First-principles data

[PBEsol] HfTiSi2C4 [P3m1], 2 + 2 superlattice: calculated band-gap energy = 0.97 eV